Simulation summary

* La₆Mg₅Bi (space group #65): r²SCAN Fermi-level DOS including spin-orbit effects 0.78 per eV per atom